Simulation summary

Q: What does LAK give for Sr2AlNbO6 (Fm-3m) (-1.5% biaxial strain in the (001) plane)?
A: The m_e* is 0.93 m0.